Simulation summary

Compound; Space group; Theory; Result
Y₃Cu₂Ga₇; Cmmm; r2SCAN meta-GGA; "photon-energy span of the hyperbolic band 0.00 eV; chroma C* 3; lightness index L* 79; a* 3; b* component in CIE L*a*b* color space 2; minimum principal-axis plasma energy ħω_p,min 2.65 eV"
MoSe2; R3m; phonons at Γ and the response to a field (r²SCAN+rVV10); "relative permittivity εr (static, AMSET input) 13.3; effective POP energy 38 meV"
Ag₇Zr₆F₃₁; R3̄; PBE0, of the electrons alone, at long wavelengths; "birefringence 0.007; refractive index (RI) 1.639"
TaW₇(112) slab; P4/mmm; r²SCAN+rVV10; WF 4.91 eV